Simulation summary

alpha-quartz SiO2 (P3221), Se on O's site, charge -1, spin 1/2, about C1 symmetry, nucleus: O with 2 Si at 1.60 to 1.62 Å, 4.09 Å from the atom with the most spin by HSE (remark: this charge is never the stable one) -> principal ¹⁷O hyperfine value (smallest in size) -6.52 MHz, principal ¹⁷O hyperfine value (middle in size) -6.65 MHz, principal ¹⁷O hyperfine value (largest in size) -8.31 MHz, core-polarization part of the isotropic ¹⁷O hyperfine coupling 0.24 MHz
HfO₂ (Pca2₁), defect pair of nitrogen at the oxygen position and an oxygen vacancy, charge 0, spin 1/2, on the O site with 3 Hf at a mean 2.10 Å and the O site with 4 Hf at a mean 2.18 Å, about C1 symmetry, nucleus: O with 3 Hf at 2.04 to 2.13 Å, 3.23 Å from the atom with the most spin by HSE (remark: the electron may be partly the host's own) -> principal ¹⁷O hyperfine value (smallest in size) -10.3 MHz, principal ¹⁷O hyperfine value (middle in size) -10.4 MHz, principal ¹⁷O hyperfine value (largest in size) -22.0 MHz, core-polarization part of the isotropic ¹⁷O hyperfine coupling 2.87 MHz
α-Al2O3 (R-3c), interstitial C, charge +3, spin 1/2, about C1 symmetry, nucleus: O with 4 Al at 1.86 to 1.98 Å, 2.44 Å from the atom with the most spin by HSE (remark: a lower, rearranged state exists) -> principal ¹⁷O hyperfine value (smallest in size) -8.86 MHz, principal ¹⁷O hyperfine value (middle in size) -8.87 MHz, principal ¹⁷O hyperfine value (largest in size) -29.0 MHz, core-polarization part of the isotropic ¹⁷O hyperfine coupling 4.92 MHz
β-Ga₂O₃ (C2/m), iron at the gallium position, charge +1, spin 2, on the Ga site with 6 O at a mean 2.00 Å, about C1 symmetry, nucleus: O with 3 Ga at 1.90 to 2.18 Å and 1 Fe at 1.91 Å, 1.91 Å from the atom with the most spin by HSE (remark: the ground state is unsure) -> principal ¹⁷O hyperfine value (smallest in size) 0.72 MHz, principal ¹⁷O hyperfine value (middle in size) -6.97 MHz, principal ¹⁷O hyperfine value (largest in size) -7.95 MHz, core-polarization part of the isotropic ¹⁷O hyperfine coupling -1.49 MHz